Computed values

tetragonal Ta-W compound Ta5W3 (P4/mmm, tetragonal), neutral W antisite on the Ta site (site 2 of 3), 32-atom supercell, Ta-rich conditions by PET-OMat-S (machine-learned potential) => formation energy 0.11 eV
Zr3N2 (Immm), neutral N vacancy, 35-atom cell, Zr-rich by HSE (remark: doubtful: it includes the strain energy of another functional's geometry) => formation energy 0.12 eV
monoclinic Ca-Ag-Ga compound Ca3Ag8Ga (Cm, monoclinic), neutral Ca vacancy (next to 12 Ag, 3 Ca and 1 Ga), 36-atom host supercell, chemical potentials taken from the elemental phases by r²SCAN => formation energy 1.53 eV
hexagonal magnesium hafnium indium nitride (MgHf4InN2) (P-6m2, hexagonal), neutral N vacancy, 32-atom host supercell, chemical potentials taken from the elemental phases by r²SCAN (remark: doubtful) => formation energy 4.39 eV
cubic Sr3GeO5 (P-43m, cubic), neutral O self-interstitial, 36-atom host supercell, chemical potentials taken from the elemental phases by GGA-PBEsol => formation energy -0.29 eV
Mg2FePd9 (P4/mmm), neutral Fe-on-Pd antisite (site 1 of 4), 48-atom cell, from the pure elements by GGA-PBEsol => formation energy 0.03 eV
monoclinic SnGe3S2Se2 (Cm, monoclinic), neutral Ge antisite on the Sn site (3-fold site), 32-atom host supercell, chemical potentials taken from the elemental phases by SOGGA11 (remark: doubtful: it includes the strain energy of another functional's geometry) => formation energy 0.80 eV
monoclinic Y-Ir-Ga compound Y4Ir4Ga (C2/m, monoclinic), neutral Ir vacancy (10-fold site), 27-atom host supercell, chemical potentials taken from the elemental phases by r²SCAN => formation energy 1.63 eV
tetragonal potassium sodium aluminum silicide (KNaAl2Si2) (P4mm, tetragonal), neutral Al vacancy, 48-atom host supercell, chemical potentials taken from the elemental phases by r²SCAN => formation energy 1.91 eV
triclinic scandium bismuth sulfide (ScBiS2) (P1, triclinic), neutral H at an interstitial site, 32-atom host supercell, chemical potentials taken from the elemental phases by r2SCAN+SOC (remark: doubtful: it includes the strain energy of another functional's geometry) => formation energy 0.01 eV
monoclinic CdZn4S2Te3 (Cm, monoclinic), neutral S vacancy (next to 4 Zn), 30-atom host supercell, chemical potentials taken from the elemental phases by r2SCAN+D3(BJ) => formation energy 3.47 eV
Li2HfF6 (P-31m), neutral H interstitial, 27-atom cell, from the pure elements by TM (remark: doubtful: it includes the strain energy of another functional's geometry) => formation energy 4.14 eV
tetragonal Ba-Sc-Pt compound BaSc2Pt2 (I4/mmm, tetragonal), neutral Sc vacancy, 25-atom host supercell, chemical potentials taken from the elemental phases by r²SCAN => formation energy 1.58 eV
Ba8AuAg3 (R-3m), neutral Ba vacancy (next to 2 Ag and 1 Au), 24-atom cell, from the pure elements by r²SCAN => formation energy 1.58 eV
rhombohedral magnesium gallium oxide (Mg3Ga2O6) (R3m, rhombohedral), neutral Ga vacancy (5-fold site), 33-atom host supercell, chemical potentials taken from the elemental phases by SevenNet-0 (machine-learned potential) => formation energy 8.29 eV
LuFe2Si2 (I4/mmm), neutral Si vacancy, 25-atom cell, from the pure elements by GGA-PBEsol => formation energy 3.46 eV
orthorhombic potassium thallium chloride (K2TlCl3) (Immm, orthorhombic), neutral Cl vacancy (site 2 of 2), 30-atom host supercell, chemical potentials taken from the elemental phases by MACE-MPA-0 (machine-learned potential) => formation energy 3.22 eV
tetragonal Co-Ni-Cu-Al compound CoNi2CuAl4 (P4mm, tetragonal), neutral Cu vacancy, 32-atom host supercell, chemical potentials taken from the elemental phases by r²SCAN (remark: doubtful) => formation energy 0.61 eV
orthorhombic scandium indium nitride (Sc2InN3) (Pmmm, orthorhombic), neutral N vacancy (site 4 of 4), 48-atom host supercell, chemical potentials taken from the elemental phases by r2SCAN+D3(BJ)-ATM => formation energy 4.51 eV
rhombohedral Ag-Cu compound Ag6Cu (R-3m, rhombohedral), neutral Ag vacancy (site 3 of 3), 28-atom supercell, Ag-rich conditions by SOGGA (remark: doubtful: it includes the strain energy of another functional's geometry) => formation energy 1.19 eV
Ba2MgF6 (P-3m1), neutral Li interstitial, 27-atom cell, from the pure elements by GGA-PBEsol => formation energy 1.80 eV
orthorhombic InGaPSb (I212121, orthorhombic), neutral Sb antisite on the P site, 32-atom host supercell, chemical potentials taken from the elemental phases by DFT-LDA (remark: doubtful: it includes the strain energy of another functional's geometry) => formation energy 0.32 eV
monoclinic yttrium cobalt fluoride (YCoF5) (C2/c, monoclinic), neutral Co antisite on the Y site, 28-atom host supercell, chemical potentials taken from the elemental phases by SOGGA (remark: doubtful: it includes the strain energy of another functional's geometry) => formation energy 9.64 eV
Ni5Ga6 (C2/m), neutral Ni vacancy (site 2 of 3), 33-atom cell, Ni-rich by r²SCAN => formation energy 0.61 eV
AgCu4Sn (F-43m), neutral Ag-on-Cu antisite, 24-atom cell, from the pure elements by r²SCAN => formation energy 0.53 eV
orthorhombic CdZnSeTe (I212121, orthorhombic), neutral Te antisite on the Zn site, 32-atom host supercell, chemical potentials taken from the elemental phases by HSE (remark: doubtful: it includes the strain energy of another functional's geometry) => formation energy 3.18 eV
rhombohedral yttrium nitride (Y3N2) (R-3m, rhombohedral), neutral Y vacancy (3-fold site), 35-atom supercell, N-rich conditions by r2SCAN-L (remark: doubtful: it includes the strain energy of another functional's geometry) => formation energy -0.04 eV
tetragonal Hf-Zr-Al compound HfZr12Al3 (P4/mmm, tetragonal), neutral Zr vacancy (site 1 of 5), 32-atom host supercell, chemical potentials taken from the elemental phases by WC (remark: doubtful: it includes the strain energy of another functional's geometry) => formation energy 2.65 eV
Ge11Si (P-4m2), neutral Si vacancy, 48-atom cell, Ge-rich by GGA-PBEsol => formation energy 2.27 eV
orthorhombic tantalum tungsten nitride (Ta3W2N5) (Amm2, orthorhombic), neutral W vacancy (site 2 of 2), 50-atom host supercell, chemical potentials taken from the elemental phases by r²SCAN => formation energy -2.16 eV
Al8P3As4Sb (Pm), neutral As vacancy (site 3 of 4), 64-atom cell, from the pure elements by MACE-MPA-0+D3(BJ) (machine-learned potential) => formation energy 3.15 eV
monoclinic indium gallium aluminum antimonide (InGa5AlSb7) (Cm, monoclinic), neutral Al self-interstitial, 28-atom host supercell, chemical potentials taken from the elemental phases by HSE (remark: doubtful: it includes the strain energy of another functional's geometry) => formation energy 2.54 eV